DFT results

Within r2SCAN meta-GGA, Mg3Cu2AgIn3 [P-62m] is found to have a ρλ figure of merit along the worst transport axis of 14.1 ×10⁻¹⁶ Ω m².